We ran DFT-PBEsol on CsAuTeSe₂ [C2/c, No. 15] and found that its directional harmonic mean hole mass ⟨1/mh*⟩⁻¹ is 0.416 m0, its G_Hill is 7.94 GPa, its modulus of elasticity (Hill average) is 20.66 GPa, its Poisson's ratio (Voigt–Reuss–Hill average) is 0.301 and its speed of sound (longitudinal, polycrystalline) is 2.087 km/s.